First-principles data

crystal & space group & system & method & remark & electron affinity (EA) [eV] \\
\hline
Ga2SeS & - & neutral S-on-Ga antisite (next to 1 Ga, 2 S and 1 Se) in a sheet, 32-atom cell & vdW-DF2 & doubtful & 5.61 \\
Hf$_2$PtS$_3$Se$_3$ & - & neutral sulfur vacancy (VS) (site 1 of 3) in a sheet, 27-site supercell & GGA-PBEsol & - & 5.36 \\
Mg$_2$Nb$_2$O$_7$ & C2/m, no. 12 & (110) surface, 15.5-Å-thick slab & r²SCAN+SOC & - & 3.98 \\
CdAs2 & P21/c & (001) surface, 8.2 Å film & GGA-PBEsol & doubtful: the cells may differ in a second way, such as a distortion that only some of them made, so their differences needn't come from the stated change & 4.19 \\
FrZnAs & P$\bar{6}$m2, no. 187 & (11$\bar{2}$0) surface, 6.4-Å-thick slab & r²SCAN+SOC & - & 2.26 \\
KH2NiPO5 & Pmn21 & (100) surface, 5.5 Å film & GGA-PBEsol & - & 4.00 \\
MgLa$_2$MnO$_6$ & R$\bar{3}$, no. 148 & (11$\bar{2}$0) surface, 8.2-Å-thick slab & GGA-PBEsol & - & 4.22 \\
MgHg$_2$Te$_3$ & Cmc2$_1$, no. 36 & (100) surface, 20.6-Å-thick slab & LDA & - & 4.62 \\